Computed values

Task: estimate the r²SCAN result for FeSb (space group Cmcm).
Answer: mass density 7.99 g/cc, formation energy with respect to competing phases 90 meV/atom, cohesive energy per atom 3.52 eV/atom and DOS at EF 0.51 per eV per atom
As measured, FeSb (hexagonal, P63/mmc) has a density of 8.05 g/cm³ (X-ray diffraction).

Task: estimate the r²SCAN result for Rb2MnFeS4 (space group C2).
Answer: mass density 3.09 g/cc, formation energy with respect to competing phases 20 meV/atom, cohesive energy per atom 3.76 eV/atom and DOS at EF 0.23 per eV per atom